Calculated properties

Ru, -1% uniaxial strain along [1-100] by PET-MAD-S 1.6 (machine-learned potential) (remark: without LO-TO splitting) → highest-frequency Γ mode without LO–TO splitting 225 1/cm
In2Ga2PAs3 in R3m, +3% biaxial strain in the (10-10) plane by PBEsol (remark: without LO-TO splitting) → highest-frequency Γ mode without LO–TO splitting 301 1/cm
CuInSiO4 in Imma by MACE-MPA-0 (machine-learned potential) (remark: without LO-TO splitting) → highest-frequency Γ mode without LO–TO splitting 907 1/cm
BaIn2P2 in R-3m, No. 166 by PET-OMAD-S (machine-learned potential) (remark: without LO-TO splitting) → highest-frequency Γ mode without LO–TO splitting 257 1/cm
SnSSe in P21/m, No. 11 by rVV10 (remark: without LO-TO splitting) → highest-frequency Γ mode without LO–TO splitting 281 1/cm
Cs4Na2PAs in P-6m2, No. 187 by HSE06 (remark: doubtful: it relaxed to a cell whose proportions differ from the given one's by over 8%; without LO-TO splitting) → highest-frequency Γ mode without LO–TO splitting 168 1/cm
BeAl2Te3Se in P1, +3% uniaxial strain along [100], other dimensions held by r²SCAN (remark: without LO-TO splitting) → highest-frequency Γ mode without LO–TO splitting 439 1/cm
AuPdIn in C2/m by MACE-MPA-0 (machine-learned potential) (remark: without LO-TO splitting) → highest-frequency Γ mode without LO–TO splitting 147 1/cm
NaAlAsH in P63mc, No. 186, +1% uniaxial strain along [11-20] by PBEsol (remark: without LO-TO splitting) → highest-frequency Γ mode without LO–TO splitting 1605 1/cm
Ti6Ga2O in P-3m1, No. 164 by r²SCAN (remark: without LO-TO splitting) → highest-frequency Γ mode without LO–TO splitting 495 1/cm
CsNaPH in P3m1, No. 156, at 2 GPa by SG4 (remark: without LO-TO splitting) → highest-frequency Γ mode without LO–TO splitting 2168 1/cm
YTiC in P4/nmm, No. 129, on the lattice of YTiO by HSE06 (remark: without LO-TO splitting) → highest-frequency Γ mode without LO–TO splitting 796 1/cm
Lu3HfPd4 in Cm, No. 8, +1.6% uniaxial strain along [001], other dimensions held by r²SCAN (remark: without LO-TO splitting) → highest-frequency Γ mode without LO–TO splitting 156 1/cm
TeSe3O in P1, No. 1, -2% biaxial strain in the (010) plane by MACE-MPA-0 (machine-learned potential) (remark: without LO-TO splitting) → highest-frequency Γ mode without LO–TO splitting 522 1/cm
A15 Nb3Au, +3% biaxial strain in the (111) plane, other dimensions held by r²SCAN (remark: without LO-TO splitting) → highest-frequency Γ mode without LO–TO splitting 187 1/cm
Ba2Tl2O5 in Ima2, No. 46, -1.2% biaxial strain in the (001) plane by PBEsol (remark: without LO-TO splitting) → highest-frequency Γ mode without LO–TO splitting 561 1/cm
AlVO4 in F-43m, No. 216 by CHGNet 0.3.0 (machine-learned potential) (remark: without LO-TO splitting) → highest-frequency Γ mode without LO–TO splitting 959 1/cm
CdGa4P4S in R3m by PET-MAD-S 1.6 (machine-learned potential) (remark: without LO-TO splitting) → highest-frequency Γ mode without LO–TO splitting 383 1/cm
Na2LiTlI4 in Cmmm, No. 65, +1% biaxial strain in the (010) plane by PBEsol (remark: without LO-TO splitting) → highest-frequency Γ mode without LO–TO splitting 195 1/cm
Nb in Fddd, No. 70 by HSE06 (remark: without LO-TO splitting) → highest-frequency Γ mode without LO–TO splitting 224 1/cm
ZnBiI in Cmcm, No. 63, +1.6% uniaxial strain along [001], other dimensions held by rVV10 (remark: without LO-TO splitting) → highest-frequency Γ mode without LO–TO splitting 174 1/cm
SrHg2Mg2 in I4/mmm, No. 139 by HSE06 (remark: without LO-TO splitting) → highest-frequency Γ mode without LO–TO splitting 231 1/cm
Ga7P4As3 in R3m, No. 160 by r²SCAN (remark: without LO-TO splitting) → highest-frequency Γ mode without LO–TO splitting 382 1/cm
LaHf2Cd3In6 in C2/m, No. 12 by r²SCAN (remark: without LO-TO splitting) → highest-frequency Γ mode without LO–TO splitting 187 1/cm